compound, system, method, remark, "O 1s binding energy shift in the initial-state approximation, relative to the O mean in the pristine film [eV]", "O 1s binding energy shift without final-state effects, relative to the same atom in the absence of the defect [eV]"
amorphous InGaZnO4 generated with a cooling rate of 3 K/ps, "O atom (bonded to 1 In and 2 Ga; 3.23 Å from the defect) at an O vacancy holding one H (charge +1; as H on metal; the missing O was bonded to 2 In and 1 Zn; nearest metals Zn at 1.8 Å, In at 2.1 Å, In at 2.1 Å, Ga at 3.3 Å and Zn at 3.5 Å)", r2SCAN meta-GGA, "not checked against measurements; a learned potential made the glass; without the cell's charged background, about 0.2 eV higher per unit of positive charge; with the core hole its sign may differ", -0.10, 0.16